MnZn$_7$ (space group R-3m)
functional: vdW-DF2
density of states within about 0.4 eV of the Fermi level: 0.335 states/eV per atom
largest spin moment on one atom: 2.184 μB

Pt$_3$ZrTeSe$_7$ (space group P3m1), external pressure of 2 GPa
functional: mBEEF
density of states within about 0.4 eV of the Fermi level: 0.259 states/eV per atom

CdHgSe2 (space group P4/mmm), at 1 GPa
functional: DFT-PBEsol
density of states within about 0.4 eV of the Fermi level: 0.388 states/eV per atom

TaSe$_5$ (space group Cmcm), external pressure of 1.5 GPa
functional: r2SCAN-L
density of states within about 0.4 eV of the Fermi level: 0.361 states/eV per atom

U$_2$Fe$_3$Sn (space group P6$_3$/mmc)
functional: DFT-PBEsol
remark: doubtful
density of states within about 0.4 eV of the Fermi level: 1.756 states/eV per atom
spin polarisation near the Fermi level: -23.14 %
largest spin moment on one atom: 1.300 μB

SnMo$_3$S$_6$Te$_2$ (space group P3m1)
functional: optB86b-vdW
density of states within about 0.4 eV of the Fermi level: 0.117 states/eV per atom

HfZrW$_2$C$_2$N$_2$ (space group C2/m), using the HfZrTi$_2$C$_2$N$_2$ cell parameters
functional: DFT-r2SCAN
density of states within about 0.4 eV of the Fermi level: 0.400 states/eV per atom

Ti4CdAu (space group Pmmn)
functional: DFT-r2SCAN
remark: doubtful: it relaxed to a cell whose proportions differ from the given one's by over 8%
density of states within about 0.4 eV of the Fermi level: 0.883 states/eV per atom
shear modulus (Hill average): 38.49 GPa
Young's modulus (Hill average): 104.8 GPa
Poisson's ratio (Hill average): 0.362
longitudinal speed of sound in a polycrystal: 4.741 km/s
transverse speed of sound in a polycrystal: 2.206 km/s